Simulation summary

amorphous HfO2 with 6.7 OH per nm², reaction HfCl4 → HfCl3* + Cl* at a full inhibitor layer of isopropanol (bound by iPrOH + OH* → C3H7O* + H2O; 5.0 per nm²), 1.19 nm² cell, gas at 10 Pa | transition-state theory on rev-vdW-DF2//r²SCAN+rVV10 (remark: not checked against measurements; from a constrained structure, not a true saddle; one patch of a glass that a learned potential made; with estimated vibrations) | log10 of the surface reaction rate constant relative to the adsorbed state, k in s⁻¹, T = 250 °C: -2.1
clean W(110), reaction AlMe2(OiPr) → AlC4H10O* + CH3* (AlMe2(OiPr) = isopropoxodimethylaluminium) at a full inhibitor layer of aniline (bound by aniline → C6H6N* + ½ H2; 2.7 per nm²), at a gas pressure of 10 Pa, in a 1.48 nm² simulation cell | transition-state theory on optB88-vdW//r²SCAN+rVV10 (remark: not checked against measurements; an unconfirmed saddle; the inhibitors move aside, over an unknown barrier; the top may be a constrained point on the way into the layer; with estimated vibrations) | log10 of the surface reaction rate constant relative to the adsorbed state, k in s⁻¹, T = 250 °C: 0.0
clean Cu(111), reaction Ru(tmm)(CO)3 → Ru(tmm)(CO)2* + CO* (Ru(tmm)(CO)3 = tricarbonyl(trimethylenemethane)ruthenium) at a full inhibitor layer of 1,3-dimethylimidazol-2-ylidene (bound by IMe → C5H7N2* + ½ H2; 3.4 per nm²), at a gas pressure of 10 Pa, in a 1.48 nm² simulation cell | transition-state theory on optB88-vdW//r²SCAN+rVV10 (remark: not checked against measurements; an unconfirmed saddle; with estimated vibrations) | log10 of the surface reaction rate constant relative to the adsorbed state, k in s⁻¹, T = 250 °C: -2.9 | common logarithm of the rate coefficient for the reverse process (per second) at 250 °C: -0.2
a-WO3 surface (4.1 OH nm⁻²) representing the native oxide of tungsten, reaction O-H* + MoCl5 → O-MoCl4* + HCl at a full inhibitor layer of ethanol (bound by EtOH + OH* → C2H5O* + H2O; 3.4 per nm²), less one molecule per cell,, at a gas pressure of 10 Pa, in a 1.46 nm² simulation cell | transition-state theory on rev-vdW-DF2//r²SCAN+rVV10 (remark: not checked against measurements; a lower path may exist; from a constrained structure, not a true saddle; one patch of a glass that a learned potential made; the products lie above the transition state; with estimated vibrations) | log10 of the surface reaction rate constant relative to the adsorbed state, k in s⁻¹, T = 400 °C: 5.2
Si(100)-(2×1), with one H on each dimer atom, carrying the product of Si-H* + Ru(tmm)(CO)3 → Si-Ru(CO)3(tmm·H)*, reaction Ru(CO)3(tmm·H)* + H2 → Ru(CO)2(tmm·H)(H2)* + CO, at a gas pressure of 10 Pa, in a 1.18 nm² simulation cell | transition-state theory on optB88-vdW//r²SCAN+rVV10 (remark: not checked against measurements; from a constrained structure, not a true saddle; the precursor's own reaction is doubtful; with estimated vibrations) | log10 of the surface reaction rate constant relative to the adsorbed state, k in s⁻¹, T = 250 °C: -2.2
a-SiO2 with a surface OH coverage of 4.1 per nm², reaction O-H* + Ir(MeCp)(chd) → O-Ir(MeCp)(chd·H)* (Ir(MeCp)(chd) = (1,3-cyclohexadiene)(methylcyclopentadienyl)iridium) at a full inhibitor layer of (dimethylamino)trimethylsilane (bound by SiMe3(NMe2) + H* → SiC3H9* + C2H7N; 2.8 per nm²), less one molecule per cell,, at a gas pressure of 10 Pa, in a 1.45 nm² simulation cell | transition-state theory on rev-vdW-DF2//r²SCAN+rVV10 (remark: not checked against measurements; one patch of a glass that a learned potential made; the slab has a lower form; with estimated vibrations) | log10 of the surface reaction rate constant relative to the adsorbed state, k in s⁻¹, T = 250 °C: -7.8
clean Ru(0001), reaction [C4H9S]* + HfCpCl3 → Cl* + [C4H9S]Hf(C5H5)Cl2 (HfCpCl3 = trichloro(cyclopentadienyl)hafnium) at a full inhibitor layer of butanethiol (bound by BuSH → C4H9S* + ½ H2; 5.7 per nm²), less one molecule per cell,, at a gas pressure of 10 Pa, in a 1.57 nm² simulation cell | transition-state theory on rev-vdW-DF2//r²SCAN+rVV10 (remark: not checked against measurements; from a constrained structure, not a true saddle; with estimated vibrations) | log10 of the surface reaction rate constant relative to the adsorbed state, k in s⁻¹, T = 250 °C: -3.8
wurtzite CoO(0001) with 5.7 bridging OH per nm² (a model of cobalt's native oxide), reaction O-[C3H9Si]* + Ru(EtCp)2 → O-Ru(EtCp)* + [C3H9Si]EtCp (Ru(EtCp)2 = bis(ethylcyclopentadienyl)ruthenium) at a full inhibitor layer of (dimethylamino)trimethylsilane (bound by SiMe3(NMe2) + H* → SiC3H9* + C2H7N; 2.8 per nm²), 1.40 nm² cell, gas at 10 Pa | transition-state theory on rev-vdW-DF2//r²SCAN+rVV10 (remark: not checked against measurements; from a constrained structure, not a true saddle; this method nearly closes the oxide's gap; with estimated vibrations) | log10 of the surface reaction rate constant relative to the adsorbed state, k in s⁻¹, T = 250 °C: -46.1